DFT results

1. reaction BC* → B* + C* on Al/Ir-terminated IrAl(110): rev-vdW-DF2 (remark: not checked against measurements) ΔE_rxn (species adsorbed separately) 0.22 eV
2. elementary step cyclo[CH(O)CH2CH2CHCHCH2CH2CH]* + O* -> cyclo[CCH2CH2CH(O)CHCH2CH2CH]* + OH* on the Rh(211) surface: rev-vdW-DF2 (remark: not checked against measurements) ΔE_rxn (species adsorbed separately) -0.36 eV
3. surface reaction Al(CH₃CH(CH₂)CH₃)2(acac)(ads) → Al(CH₃CH(CH₂)CH₃)2(ads) + acac(ads) on Al/Co-terminated CoAl(110), acac: acetylacetonate: rev-vdW-DF2 (remark: this method puts whole depositions too far uphill) ΔE_rxn (species adsorbed separately) 0.15 eV
4. the reaction CH3CHCH3* → CH3CCH3* + H* on W(110): r2SCAN+rVV10//rev-vdW-DF2 (remark: not checked against measurements) ΔE_rxn (species adsorbed separately) -0.70 eV
5. *COOH → *CO2 + *H on TaSi2(10-12) (Si-terminated): rev-vdW-DF2 (remark: not checked against measurements; the surface itself rearranges) ΔE_rxn (species adsorbed separately) -0.15 eV
6. reaction Ru(Me-amd)2(CO)2* → Ru(CH3NC(CH3)NCH2)(Me-amd)(CO)2* + H* on Ru(10-11), Me-amd: N,N'-dimethylacetamidinate: rev-vdW-DF2 (remark: this method puts whole depositions too far uphill) ΔE_rxn (species adsorbed separately) -0.61 eV
7. amorphous Si3N4 with NH2 and NH surface densities of 4.3 and 4.3 nm⁻², etch step (*N)SiF3 + H2O(g) → *NH + SiF3(OH)(g) (H2O breaking the last Si-N back bond; once the site has reacted with 2 HF; the site also has a dative bond to *NH2), reacting Si initially bonded to three F (1.61, 1.61, 1.63 Å) and two N (1.73, 2.15 Å), breaking the 1.73 Å bond, cell area 1.16 nm²: HSE06-D3(BJ)//r2SCAN+rVV10 with a CCSD(T) cluster correction (remark: not checked against measurements; its edge-sharing tetrahedra may be unusually reactive; one patch of a glass that a learned potential made; one site of one small amorphous model; the surface is metastable, as it has a lower form) E(separated products) − E(separated reactants) -0.15 eV, ΔE (separated reactants → adsorbed products) -0.80 eV, desorption energy E_des of the volatile product 0.65 eV
8. reaction CH2CCH* → CH2* + CHC* on Si-terminated IrSi(011) (axes b < a < c): RPBE//rev-vdW-DF2 (remark: not checked against measurements) ΔE_rxn (species adsorbed separately) 0.40 eV
9. the reaction SiCl3* → SiCl2* + Cl* on Ru/Si-terminated CsCl-type RuSi(110): r2SCAN+rVV10//rev-vdW-DF2 (remark: not checked against measurements) ΔE_rxn (species adsorbed separately) 0.47 eV
10. *(CH3)3CNH → *(CH3)3CN + *H on t-WSi2(112) (tetragonal phase, Si-terminated): r2SCAN+rVV10//rev-vdW-DF2 (remark: not checked against measurements) ΔE_rxn (species adsorbed separately) -0.17 eV
11. bond scission in C2H5* giving CH3* and CH2* on C49-TiSi2(021) terminated by Si atoms (lattice constants a < c < b): rev-vdW-DF2 (remark: not checked against measurements) ΔE_rxn (species adsorbed separately) -0.05 eV
12. elementary step CH3N(CH2)NH2* + * → CH3NCH2* + NH2* on Mo(110): RPBE//rev-vdW-DF2 (remark: not checked against measurements) ΔE_rxn (species adsorbed separately) -2.34 eV
13. decomposition of adsorbed TiCl to Ti and Cl adatoms over aluminum-terminated gamma-TiAl(110): optB88-vdW//rev-vdW-DF2 (remark: this method puts whole depositions too far uphill) ΔE_rxn (species adsorbed separately) 0.90 eV
14. surface reaction NH(ads) → H(ads) + N(ads) on Co/Si-terminated CoSi2(110): r2SCAN+rVV10//rev-vdW-DF2 (remark: not checked against measurements) ΔE_rxn (species adsorbed separately) 0.80 eV
15. H-passivated Si0.5Ge0.5(001)-2×1, except at the reaction site, pseudomorphic to Si with −2.0% in-plane strain, reaction Cl* + H* → HCl(g) (recombinative desorption) at neighbouring atoms of two dimers in one row (Si-Cl and Si-H), periodic surface cell, 2.36 nm²: HSE06-D3(BJ)//r2SCAN+rVV10 (remark: not checked against measurements; one random arrangement of the alloy) energy change of reaction, final state = separated products 3.22 eV, ΔE(ads. products), pre-desorption reaction energy 2.92 eV, energy of desorption of the gaseous product 0.31 eV
16. reaction Ru(Cp)* → Ru* + (Cp)* on Al-terminated RuAl(100): rev-vdW-DF2 (remark: this method puts whole depositions too far uphill) ΔE_rxn (species adsorbed separately) 1.48 eV
17. a-HfO2 with a surface OH coverage of 6.7 per nm², reaction O-H* + HfCl4 → O-HfCl3* + HCl at a full inhibitor layer of (dimethylamino)trimethylsilane (bound by SiMe3(NMe2) + H* → SiC3H9* + C2H7N; 2.5 per nm²), less one molecule per cell,, simulation cell cross-section 1.19 nm²: optB88-vdW//r2SCAN+rVV10 (remark: not checked against measurements; one patch of a glass that a learned potential made; other bonds change too) ΔE, separated reactants → separated products -0.86 eV
18. C2* decomposition to 2 C* over copper (111): optB88-vdW//rev-vdW-DF2 (remark: not checked against measurements) ΔE_rxn (species adsorbed separately) 3.19 eV
19. transfer of one O atom from adsorbed CH3C(O)2CHC(CH3)O to the Ir(211) surface to leave adsorbed acetylacetonate, acac: acetylacetonate: r2SCAN+rVV10//rev-vdW-DF2 (remark: not checked against measurements) ΔE_rxn (species adsorbed separately) -1.24 eV
20. a-SiO2 with a surface OH coverage of 4.1 per nm², reaction [C2H3O2]* + Hf(NEtMe)4 → NEtMe* + [C2H3O2]Hf(NEtMe)3 (Hf(NEtMe)4 = tetrakis(ethylmethylamido)hafnium) at a full inhibitor layer of acetic acid (bound by AcOH + OH* → C2H3O2* + H2O; 3.4 per nm²), less one molecule per cell,, simulation cell cross-section 1.45 nm²: optB88-vdW//r2SCAN+rVV10 (remark: not checked against measurements; one patch of a glass that a learned potential made; the slab has a lower form) reaction energy from the separated reactants to the adsorbed products -1.87 eV, ΔE, separated reactants → separated products -0.76 eV
21. otherwise H-covered Ge(001)-2×1, strained by +1.5% in its plane, reaction Cl* + H* → HCl(g) (recombinative desorption) at neighbouring atoms of two dimers in one row (Ge-Cl and Ge-H), 2.64 nm² cell: rev-vdW-DF2//r2SCAN+rVV10 (remark: not checked against measurements) energy change of reaction, final state = separated products 1.92 eV
22. reaction Si2* → 2 Si* on Si-terminated tetragonal MoSi2(112): optB88-vdW//rev-vdW-DF2 (remark: not checked against measurements; the surface itself rearranges) ΔE_rxn (species adsorbed separately) 0.17 eV
23. porous low-k organosilicate glass (SiCOH) with two methyl groups per three Si atoms (simulated as Si27C18O45H54), reaction Si-O + H2O → Si-OH + H-O of one molecule with one Si-O bond, single typical site: bond length 1.62 Å, Si under attack with 3 O and 1 C neighbors, departing O with 2 Si neighbors and a bond angle of 141°: r2SCAN+rVV10 (remark: this method missed its lab check on reaction energies; the glass is a bond-switching model) energy change on reaction, starting from the free gas and the gas-free glass (negative when favoured) 0.15 eV
24. H-terminated In0.25Ga0.75N(0001) apart from the reaction site, reaction CH3* + H* → CH4(g) (recombinative desorption) at two neighbouring top atoms (Ga-CH3 and Ga-H), 75% H coverage of the top-layer atoms, lateral cell area 1.11 nm²: rev-vdW-DF2//r2SCAN+rVV10 (remark: not checked against measurements; one random arrangement of the alloy) energy change of reaction, final state = separated products 1.66 eV, ΔE(ads. products), pre-desorption reaction energy 1.49 eV, energy of desorption of the gaseous product 0.18 eV
25. the reaction Co(acac)* → Co* + acac* on Co(0001), acac: acetylacetonate: r2SCAN+rVV10//rev-vdW-DF2 (remark: this method puts whole depositions too far uphill) ΔE_rxn (species adsorbed separately) -0.03 eV
26. the reaction SiHOCH(CH2N(CH3)2)(CH3)* → dmap* + SiH* on Si-terminated NiSi2(111), dmap: 1-dimethylamino-2-propoxide: optB88-vdW//rev-vdW-DF2 (remark: not checked against measurements) ΔE_rxn (species adsorbed separately) -0.42 eV
27. reaction Ni(tmeda)Cl* → Ni(tmeda)* + Cl* on Ni/Si-terminated NiSi(111), tmeda: tetramethylethylenediamine: r2SCAN+rVV10//rev-vdW-DF2 (remark: this method puts whole depositions too far uphill) ΔE_rxn (species adsorbed separately) -0.85 eV
28. surface step CH3N(C)CH2* + O* → CH3N(C)CH* + OH* on the (111) face of nickel: RPBE//rev-vdW-DF2 (remark: not checked against measurements) ΔE_rxn (species adsorbed separately) 0.40 eV
29. Si32P4O74 model of phosphosilicate glass with one phosphorus atom per eight silicon atoms, reaction Si-O + HF → Si-F + H-O of one molecule with one Si-O bond, for one representative 1.61 Å Si–O bond, attacked Si coordinated by 4 O, leaving O by 2 Si, Si–O–Si angle 162°: r2SCAN on r2SCAN+rVV10 geometries (remark: the same calculation in r2SCAN+rVV10 missed its lab check on reaction energies; the glass is a bond-switching model) energy change on reaction, starting from the free gas and the gas-free glass (negative when favoured) -0.11 eV
30. a-TiO2 with a surface OH coverage of 4.1 per nm², reaction [C6H6N]* + HfCl4 → Cl* + [C6H6N]HfCl3 at a full inhibitor layer of aniline (bound by aniline + OH* → C6H6N* + H2O; 2.7 per nm²), less one molecule per cell,, simulation cell cross-section 1.46 nm²: HSE06-D3(BJ)//r2SCAN+rVV10 (remark: not checked against measurements; one patch of a glass that a learned potential made) ΔE, separated reactants → separated products 0.48 eV
31. the reaction Ta(CH3)3Cl* + AlH3Cl* → TaH(CH3)3Cl* + AlH2Cl* on Al-terminated Al3Ta(110): RPBE//rev-vdW-DF2 (remark: this method puts whole depositions too far uphill) ΔE_rxn (species adsorbed separately) -0.12 eV
32. the reaction CH3CH* → CH2CH* + H* on Al/Sc-terminated Al3Sc(111): rev-vdW-DF2 (remark: not checked against measurements) ΔE_rxn (species adsorbed separately) 0.54 eV